{"formula": "bare W(110) versus amorphous HfO2 with 6.7 OH per nm²", "case": "initial uptake of MoO2Cl2 after the inhibitor butanal (100 Pa; a full layer wherever it stays), precursor at 10 Pa", "xc": "transition-state theory on optB88-vdW//r2SCAN+rVV10 (no better than guessing on published processes)", "remark": "r2SCAN+rVV10 missed its lab check on sticking probabilities; first steps on ideal surfaces, not a film's selectivity; one patch of a glass that a learned potential made; this approach missed its lab check on selectivity; uptake on HfO2 is rough; uptake on W(110) may be too high", "log10(R_W(110)/R_HfO2) for uptake at 250 °C": -0.6}